Computed values

ZrMnCo3Cu [R3m] by DFT (PBEsol) -> bulk modulus B_0 178 GPa
ordered AlP0.2As0.8 [Imm2] by GFN1-xTB (tight binding) -> bulk modulus B_0 68 GPa